Simulation summary

compound; space group; system; theory; remark; net spin magnetic moment per cell [μ_B]; maximum site-projected spin moment [μ_B]
WO3; P-42_1m, no. 113; gold on the tungsten site (Au_W), 1/8 substitution; vdW-DF-cx; doubtful; 0.000; 0.000
MnRh5Se8; I-4m2; neutral H interstitial, 28-atom cell; hybrid DFT (HSE06); doubtful; 5; 4.188